Computed values

ordered W0.5Mo0.5Se1.5Te0.5 (P3m1, No. 156), neutral antisite Mo on the W sublattice (Mo_W), 24-site supercell by PBE+D3(BJ) -> mean outward shift of the defect site's first shell of neighbours -0.002 Å, largest shift of a host atom 0.007 Å
ZnSnPAs(010) slab (Cc, No. 9), film 12.3 angstroms in thickness by HSE03 -> calculated smallest direct gap 1.216 eV
zirconium platinum germanide (ZrPtGe2) (Pmn21, No. 31), (100)-oriented surface, film 8.2 angstroms in thickness by PBE -> mean distance to the nearest neighbour 2.619 Å, distance between the film's outermost nuclei 6.569 Å, shortest distance between two atoms 2.498 Å
Zn2NCl (R3m, No. 160), two-dimensional (2D) nanosheet, 1-layer by PBE+D3(BJ) -> energy of formation -0.25 eV per atom
Al4N3F3 (C2, No. 5) by PBEsol -> mean electron mass 0.34 electron masses
NiCu5 intermetallic (C2/m, No. 12), (100)-oriented surface, film 18.4 angstroms in thickness by RPBE -> density of states within about 0.2 eV of the Fermi level 0.466 states/eV per atom
PtSeTe (P3m1), sheet, 2 layers by PBE+D3(BJ) -> cleavage energy 0.87 J/m²
15R-zinc monosulfide(11-20) slab (R3m, No. 160), film 7.6 angstroms in thickness by PBEsol -> electron affinity 3.54 eV [measured: ZnS (zincblende, F-43m): electron affinity = 3.9 eV]